| Compound | Space group | Case | Method | Result | experimental value |
|---|---|---|---|---|---|
| CaTa2SbO3N3 | R3 | - | r²SCAN | V/N 12.9 Å3/atom | - |
| rhodium hydride (RhH$_3$) | C2/m | - | r²SCAN+rVV10 | enthalpy of formation 0.03 eV/atom | - |
| bismuth telluride (Bi$_3$Te) | P-3m1 | - | r²SCAN+rVV10 | a-axis plasma energy ħω_p 3.71 eV; b-axis plasma frequency 3.71 eV; c-axis plasma energy ħω_p 3.57 eV; largest principal plasma frequency 3.71 eV | - |
| strontium lanthanum vanadium oxide (Sr$_2$LaV$_2$O$_7$) | I4/mmm | (001) surface plane | r²SCAN | surface energy σ 0.78 J/m^2 | - |
| rutile-type calcium bromide | - | - | a calculation of effective masses (r²SCAN on HSE06's structure, without spin-orbit coupling) | energy separation between the highest and second-highest valence bands at the VBM k-point 0.28 eV | - |
| lutetium bismuth chloride (LuBiCl$_6$) | R-3 | - | r²SCAN+rVV10 | theoretical density 4.57 g/cc; energy above the convex hull of competing phases 21 meV per atom; crystal binding energy relative to isolated atoms 3.75 eV/atom | - |
| Ag$_4$As$_4$CsInSe$_{12}$Sn | I-4 | - | r²SCAN+rVV10 | V/N 28.1 Å3/atom | - |
| scandium oxide (Sc$_3$O$_4$) | Pm-3m | - | PBEsol | theoretical density 4.18 g/cc; energy above the convex hull of competing phases 173 meV per atom; density of states at the Fermi energy 0.18 per eV per atom | - |
| Ti-Ir-Be compound TiIrBe$_2$ | Fm-3m | - | r²SCAN | V/N 11.3 Å3/atom | - |
| ordered In$_{1.5}$Ga$_{0.5}$O$_3$ | R3 | temperature: 300, carriers: electrons, doping: 19 | r²SCAN's bands with HSE06's correction to the gap (with spin-orbit coupling) | theoretical fundamental gap including spin–orbit effects 3.05 eV | - |
| 3R-molybdenum ditelluride | R3m | - | HSE06 | theoretical band gap 1.24 eV | MoTe2 (2H, P63/mmc): band gap = 1.0 eV |
| potassium iodide | Fm-3m | - | r²SCAN+rVV10 | bulk modulus K 14 GPa | bulk modulus = 11.7 GPa |